r²SCAN gives Ca4NiO5 (C2/m) (remark: the magnetic order is undecided) a largest atomic moment of 1.65 μB, a magnetisation of 0.18 T and a lead of parallel spins over the best other order of 0.0 meV per magnetic atom.
r2SCAN+U predicts that MnVF$_{4}$ (P2/m) has a largest atomic moment of 4.26 μB, a magnetisation of 0.00 T and a lead of parallel spins over the best other order of -13 meV per magnetic atom.
HSE06 predicts that Li8Mn8Ga9SbTe24 (I-4m2) (remark: the magnetic order is undecided) has a largest atomic moment of 4.50 μB, a magnetisation of 0.00 T and a lead of parallel spins over the best other order of -35 meV per magnetic atom.
r2SCAN+rVV10 gives molybdenum triiodide (MoI$_{3}$) (Pmmn) a largest atomic moment of 2.03 μB and a magnetisation of 0.00 T.